When the reaction O-Hf(NEtMe)3* + glycol → O-Hf(NEtMe)2(OCH2CH2OH)* + HNEtMe (co-reactant's ligand exchange; following O-H* + Hf(NEtMe)4 → O-Hf(NEtMe)3* + HNEtMe; the grafted Hf is bonded to one O and one OH of the surface) on α-cristobalite SiO2(101) with 4.9 single Si-OH groups per nm² (periodic surface cell, 1.63 nm²) is calculated with transition-state theory on HSE06-D3(BJ)//r2SCAN+rVV10 (remark: r2SCAN+rVV10 missed its lab check on barriers), the log10 of the rate constant in s⁻¹ from the adsorbed state at 100 °C is 9.6, the log10 of the rate constant in s⁻¹ from the adsorbed state at 200 °C is 10.2, the log10 of the rate constant in s⁻¹ from the adsorbed state at 300 °C is 10.6 and the log10 of the rate constant in s⁻¹ from the adsorbed state at 400 °C is 10.8.

When the reaction GaCl3(g) + H* → GaCl2* + HCl(g) (exchange with a surface group; the two bonds swap partners) at a surface Si atom on Si(001)-(2×1):H (periodic surface cell, 2.36 nm²) is calculated with transition-state theory on ωB97M-V//r2SCAN+rVV10 with a CCSD(T) cluster correction (remark: not checked against measurements), the log10 of the rate constant in s⁻¹ from the adsorbed state at 800 °C is 6.5 and the log10 of the rate constant in s⁻¹ from the adsorbed state at 1000 °C is 7.5.

When the etch step (*Si)2(*SiH)GeF + HF(g) + H2O(g) → (*Si)2GeF2 + *SiH2 + H2O(g) (HF breaking the Ge-Si dimer bond, with H2O as the proton's relay) on (100)-(2×1) Si0.5Ge0.5 with one H on each dimer atom (site with one Ge atom initially bonded to one F (1.76 Å) and three Si (2.40, 2.41, 2.45 Å), 1.22 nm² surface cell) is calculated with transition-state theory on RPBE//r2SCAN+rVV10 (remark: r2SCAN+rVV10 missed its lab check on barriers; one random arrangement of the alloy), the log10 of the rate constant (s⁻¹) from the adsorbed state at 25 °C is -17.3, the log10 of the rate constant (s⁻¹) from the adsorbed state at 250 °C is -4.9 and the log10 of the rate constant (s⁻¹) from the adsorbed state at 600 °C is 1.7.